Computed values

compound, theory, remark, result
gas-phase reaction Sn(OEt)2 → Sn(OH)(OEt) + C2H4, CCSD(T)//PBE0-D3(BJ), not checked against measurements, activation enthalpy at 298 K (one step) 260.8 kJ/mol
abstraction reaction SiCl(CH3)3 + SiH3 → Si(CH3)3 + SiH3Cl in the gas phase, CCSD(T)//ωB97X-D3(BJ), the same calculation in ωB97M-V missed its lab check on activation energies, "activation enthalpy at 298 K (from separated reactants, doublet path) 102.0 kJ/mol"